Crystal, Space group, System, Theory, Remark, Result
GeNiRhSi3, "Cm, No. 8", -, GGA-PBEsol, -, energy relative to the Pm order 6.290 meV/atom
AcLaTl2Te3Se, C2/m, Cm order with 42% unlike pairs, GGA-PBEsol, -, energy relative to the Pm order -0.678 meV/atom
MgZnO2, Pmn21, -, rigid-ion Morse (force field), -, energy relative to the Pm order 0.074 meV/atom
Co3Ni4RuSi4, "Cc, No. 9", -, r²SCAN, -, energy relative to the Pm order 36.10 meV/atom
GaIn3SSe2Te, "Cm, No. 8", "Cm ordering, 0% unlike pairs", r2SCAN+D3(BJ), -, energy relative to the Pm order 17.34 meV/atom
Hf3Rh4Si4Ti, "P-1, No. 2", -, HSE, doubtful: it includes the strain energy of another functional's geometry, energy relative to the Pm order 0.197 meV/atom
C2Li2N2SSe, "P1, No. 1", "P1 ordering, 56% unlike pairs", r²SCAN, -, energy relative to the Pm order -0.292 meV/atom
AgCaMgSr, "P-1, No. 2", -, HSE, doubtful: it includes the strain energy of another functional's geometry, energy relative to the Pm order -11.85 meV/atom
Al3GaGe4Se4, "R-3m, No. 166", -, rVV10, -, energy relative to the Pm order -1.266 meV/atom; shear modulus (Hill average) 20.11 GPa; Young's modulus (Hill average) 50.82 GPa; highest zone-centre vibration of the computed cell 375.4 cm⁻¹; Poisson's ratio (Hill average) 0.264
Ba2Pd2S3Se, "C2, No. 5", -, HSE, -, energy relative to the Pm order -1.852 meV/atom
ordered Mo0.25W0.75Te2, "P-1, No. 2", -, BEEF-vdW, doubtful: it includes the strain energy of another functional's geometry, energy relative to the Pm order -0.269 meV/atom
VMo3B4, Cmc21, Cmc21 order with 40% unlike pairs, optB88-vdW, doubtful: it includes the strain energy of another functional's geometry, energy relative to the Pm order 3.283 meV/atom
K2MgSSe3Zr, "C2/m, No. 12", "C2/m ordering, 44% unlike pairs", r²SCAN, -, energy relative to the Pm order 7.867 meV/atom
Co4Fe4Ge3Si, "P-1, No. 2", -, r²SCAN, "doubtful: the cells may differ in a second way, such as a distortion that only some of them made, so their differences needn't come from the stated change", energy relative to the Pm order -5.758 meV/atom
Ba2CaSSe3Sr, "C2/m, No. 12", "C2/m ordering, 42% unlike pairs", r²SCAN, -, energy relative to the Pm order -0.044 meV/atom
CaLa3Pt2Si2, "P-1, No. 2", -, rev-vdW-DF2, doubtful: it includes the strain energy of another functional's geometry, energy relative to the Pm order -0.360 meV/atom
Ag3NbPdPt, "Pm, No. 6", Amm2-type ordering, HSE, doubtful: it includes the strain energy of another functional's geometry, energy relative to the Pm order -6.790 meV/atom
Fe2NS3, "C2/m, No. 12", "C2/m ordering, 50% unlike pairs", HSE12s, doubtful: it includes the strain energy of another functional's geometry, energy relative to the Pm order 131.9 meV/atom
AgCuSe4Y2, "C2/m, No. 12", "C2/m ordering, 0% unlike pairs", B3PW91, doubtful: it includes the strain energy of another functional's geometry, energy relative to the Pm order 4.490 meV/atom
Bi2InSn2Tl, "P1, No. 1", -, HSE, doubtful: it includes the strain energy of another functional's geometry, energy relative to the Pm order -3.632 meV/atom
Ba2SSe3Zn2, "P1, No. 1", -, r²SCAN, -, energy relative to the Pm order 1.618 meV/atom
NiPdPt2Zr4, "P1, No. 1", "P1 ordering, 56% unlike pairs", BEEF-vdW, doubtful: it includes the strain energy of another functional's geometry, energy relative to the Pm order -2.499 meV/atom
ordered MoSe1.5Te0.5, "P-1, No. 2", "P-1 ordering, 41% unlike pairs", BEEF-vdW, doubtful: it includes the strain energy of another functional's geometry, energy relative to the Pm order 5.313 meV/atom
Co4Ge4TaV3, "P-1, No. 2", -, HSE, doubtful: it includes the strain energy of another functional's geometry, energy relative to the Pm order 2.316 meV/atom